Computed values

- CsLiH4SO5 [Cm], +3% biaxial strain in the (001) plane, other dimensions held: PBE (remark: without LO-TO splitting) highest optical phonon frequency at Γ 3295 cm-1
- L12 Pd<sub>3</sub>Au: RPBE (remark: without LO-TO splitting) highest optical phonon frequency at Γ 181 cm-1
- InGaAsSb [#156]: LDA (remark: without LO-TO splitting) highest optical phonon frequency at Γ 227 cm-1
- ZrWC [#156]: PBEsol (remark: without LO-TO splitting) highest optical phonon frequency at Γ 631 cm-1